First-principles data

According to HSE06 on r²SCAN geometries, a Zn atom (bonded to 4 O; to 5 O without the defect; 2.04 Å from the defect) at an O vacancy (charge +2; the missing O was bonded to 2 Ga and 1 Zn; nearest metals Ga at 1.9 Å, Zn at 2.0 Å, Ga at 2.7 Å, Ga at 3.3 Å and Zn at 3.4 Å) in amorphous Ga-Zn-O with Ga:Zn = 1:1 (remark: such values missed their lab check; a learned potential made the glass) has a ⁶⁷Zn NMR quadrupolar coupling parameter C_Q of 39.9 MHz. According to DFT (r2SCAN), a Zn atom (neighbours O at 1.91, 2.01 and 2.13 Å; H at 1.63 Å; nearest metal Zn at 2.69 Å; 1.63 Å from the defect) at an O vacancy holding one H (charge -1; as H on metal; the missing O was bonded to 1 Ga and 2 Zn; nearest metals Ga at 1.5 Å, Zn at 1.5 Å, Zn at 1.9 Å, Zn at 3.1 Å and Zn at 3.2 Å) in amorphous Ga-Zn-O with Ga:Zn = 1:5 (remark: such values missed their lab check; a learned potential made the glass; it may ionize in a larger cell; metals trap two of the electrons, and in HSE06 such forms are almost never as stable as charge +1) has a ⁶⁷Zn NMR quadrupolar coupling parameter C_Q of 25.3 MHz and a η<sub>Q</sub> of 0.51. According to LAK on r²SCAN geometries, a Zn atom (bonded to 5 O at 1.95 to 2.32 Å) in amorphous indium gallium zinc oxide with an atomic ratio of In:Ga:Zn = 1:1:4 (pristine, quenched model 5) (remark: such values missed their lab check; a learned potential made the glass) has a ⁶⁷Zn NMR quadrupolar coupling parameter C_Q of -21.3 MHz. At the DFT (r2SCAN) level, a Zn atom (bonded to 4 O; 2.59 Å from the defect) at an O vacancy holding two H (charge 0; as two H on metals; the missing O was bonded to 3 In; nearest metals In at 1.9 Å, In at 2.3 Å, In at 2.4 Å, Zn at 3.2 Å and Zn at 3.3 Å) in amorphous In-Zn-O with In:Zn = 1:1 (remark: such values missed their lab check; a learned potential made the glass; includes a lasting rearrangement of the glass) shows a ⁶⁷Zn NMR quadrupolar coupling parameter C_Q of 14.6 MHz and a η<sub>Q</sub> of 0.49. At the HSE06 on r²SCAN geometries level, a Zn atom (bonded to 4 O; 3.58 Å from the defect) at an O vacancy (charge +2; the missing O was bonded to 2 Ga and 1 Zn; nearest metals Zn at 2.8 Å, Ga at 2.9 Å, Ga at 3.0 Å, Zn at 3.0 Å and Ga at 3.3 Å) in amorphous Ga-Zn oxide (Ga:Zn = 1:2) (remark: such values missed their lab check; a learned potential made the glass; includes a lasting rearrangement of the glass) shows a ⁶⁷Zn NMR quadrupolar coupling parameter C_Q of 30.1 MHz. At the HSE06 on r²SCAN geometries level, a Zn atom (bonded to 5 O; 3.69 Å from the defect) at interstitial H (charge -1; as H on metal; nearest metals Zn at 1.6 Å, Ga at 1.7 Å, Ga at 3.0 Å, Ga at 3.1 Å and Ga at 3.6 Å) in amorphous Ga-Zn oxide (Ga:Zn = 5:1) (remark: such values missed their lab check; a learned potential made the glass; usually not the lowest form at this charge) shows a ⁶⁷Zn NMR quadrupolar coupling parameter C_Q of 18.4 MHz. According to LAK on r²SCAN geometries, a Zn atom (bonded to 4 O at 1.92 to 2.07 Å) (the lower in coupling of 2 such) in amorphous In-Zn-O with In:Zn = 1:2 (pristine, quenched model 4) (remark: such values missed their lab check; a learned potential made the glass) has a ⁶⁷Zn NMR quadrupolar coupling parameter C_Q of -22.6 MHz. According to LAK on r²SCAN geometries, a Zn atom (bonded to 4 O; 2.50 Å from the defect) at interstitial H (charge +1; as a hydroxyl; nearest metals Zn at 2.2 Å, Zn at 2.5 Å, In at 2.7 Å, In at 2.8 Å and Zn at 2.8 Å) in amorphous In-Zn-O with In:Zn = 1:3 (remark: such values missed their lab check; a learned potential made the glass) has a ⁶⁷Zn NMR quadrupolar coupling parameter C_Q of 19.8 MHz.